CaF2-type cobalt disilicide
functional: GW (G0W0 from PBEsol)
density of states within about 0.2 eV of the Fermi energy: 0.362 states/eV per atom
mean Fermi velocity ⟨v_F⟩: 6.917 10⁵ m/s

NTiW [Imma, orthorhombic]
functional: r²SCAN
density of states within about 0.2 eV of the Fermi energy: 0.485 states/eV per atom
isotropically averaged Drude plasma energy: 4.098 eV
direction-averaged resistivity scaling figure of merit (ρ_0λ): 12.85 10⁻¹⁶ Ω m²

Sc2Sb2S3Te3 [R-3m]
functional: HSE06+D3(BJ)
density of states within about 0.2 eV of the Fermi energy: 0.249 states/eV per atom

Ni2CuZn5 [I4/mmm]
functional: SG4
density of states within about 0.2 eV of the Fermi energy: 0.401 states/eV per atom

AlRuW [P3₁12, trigonal], lattice parameters set to WCuAl values
functional: r²SCAN
density of states within about 0.2 eV of the Fermi energy: 0.649 states/eV per atom

LuAl [Pm-3m], +1.6% uniaxial strain along [001]
functional: PBEsol
density of states within about 0.2 eV of the Fermi energy: 0.405 states/eV per atom
mean Fermi velocity ⟨v_F⟩: 6.348 10⁵ m/s
strain energy: 0.490 meV/atom
axial stress under uniaxial loading (tensile positive): 0.476 GPa

L12 TiCo3 [Pm-3m], -2.4% biaxial strain in the (110) plane
functional: MS-B86bl
remark: doubtful
density of states within about 0.2 eV of the Fermi energy: 0.823 states/eV per atom
mean Fermi velocity ⟨v_F⟩: 2.828 10⁵ m/s
spin polarization around the Fermi energy: -89.89 %
largest local spin magnetic moment μ_spin: 1.292 μB
strain energy: 16.05 meV/atom
mean biaxial stress (tension positive): -9.575 GPa

NiPtAl2 [Fm-3m]
functional: r²SCAN
density of states within about 0.2 eV of the Fermi energy: 0.372 states/eV per atom
mean Fermi velocity ⟨v_F⟩: 8.260 10⁵ m/s
isotropically averaged Drude plasma energy: 7.415 eV
direction-averaged resistivity scaling figure of merit (ρ_0λ): 7.909 10⁻¹⁶ Ω m²

GaInNSb [Pm, monoclinic], lattice parameters set to InGaNAs values
functional: HISS
density of states within about 0.2 eV of the Fermi energy: 0.210 states/eV per atom

Al₂CuPt [Cm, monoclinic]
functional: PBEsol
density of states within about 0.2 eV of the Fermi energy: 0.254 states/eV per atom
mean Fermi velocity ⟨v_F⟩: 7.776 10⁵ m/s
shear modulus (VRH average): 42.41 GPa
Young's modulus (Voigt–Reuss–Hill average): 116.4 GPa
isotropically averaged Drude plasma energy: 5.951 eV
direction-averaged resistivity scaling figure of merit (ρ_0λ): 13.34 10⁻¹⁶ Ω m²

LaV2CoIr [Cmcm]
functional: BLYP
density of states within about 0.2 eV of the Fermi energy: 0.823 states/eV per atom

Ag₂CuZn [P4mm, tetragonal]
functional: LDA
density of states within about 0.2 eV of the Fermi energy: 0.257 states/eV per atom
mean Fermi velocity ⟨v_F⟩: 11.86 10⁵ m/s

PtCu3Al4 [P4/mmm]
functional: r²SCAN
density of states within about 0.2 eV of the Fermi energy: 0.244 states/eV per atom

Al₄AsS₃ [I4/mmm, tetragonal]
functional: HSEsol
density of states within about 0.2 eV of the Fermi energy: 0.294 states/eV per atom

CaGaLaPd [F4̄3m, cubic]
functional: PBEsol+SOC
density of states within about 0.2 eV of the Fermi energy: 0.748 states/eV per atom

C₂Hf₄PZn [P6̄m2, hexagonal]
functional: PBEsol
density of states within about 0.2 eV of the Fermi energy: 0.527 states/eV per atom
shear modulus (VRH average): 80.81 GPa
Young's modulus (Voigt–Reuss–Hill average): 205.6 GPa
C11: 284.7 GPa
C12: 91.19 GPa
C13: 92.26 GPa

Ag₂YZn₂ [I4/mmm, tetragonal]
functional: LDA
density of states within about 0.2 eV of the Fermi energy: 0.548 states/eV per atom

AlLa₃O [Pm3̄m, cubic], +1.12% [110]/[001] shear strain
functional: sX-LDA
density of states within about 0.2 eV of the Fermi energy: 0.373 states/eV per atom
strain energy: 0.376 meV/atom
shear stress σ_s: 0.439 GPa

BaP₂Rh₂ [I4/mmm, tetragonal]
functional: TPSS
density of states within about 0.2 eV of the Fermi energy: 0.621 states/eV per atom

CuMoNi₂ [P4/mmm, tetragonal]
functional: PBEsol
density of states within about 0.2 eV of the Fermi energy: 0.722 states/eV per atom
shear modulus (VRH average): 85.07 GPa
Young's modulus (Voigt–Reuss–Hill average): 226.4 GPa
C11: 356.9 GPa
C12: 117.6 GPa
C13: 201.1 GPa

Cu₂V₃ [I4/mmm, tetragonal], pressurized to 3 GPa
functional: LDA
density of states within about 0.2 eV of the Fermi energy: 0.704 states/eV per atom

ZrAl3-type InPd₃, biaxially strained by +2% in the (100) plane
functional: optB86b-vdW
remark: doubtful: the average over energy may be far from the value at the Fermi level itself, and can even change the other way
density of states within about 0.2 eV of the Fermi energy: 0.461 states/eV per atom

B2 titanium monoaluminide
functional: HSE06
density of states within about 0.2 eV of the Fermi energy: 0.503 states/eV per atom
mean Fermi velocity ⟨v_F⟩: 5.844 10⁵ m/s

CHf₄N₃ [Pmmm, orthorhombic]
functional: r²SCAN
density of states within about 0.2 eV of the Fermi energy: 0.280 states/eV per atom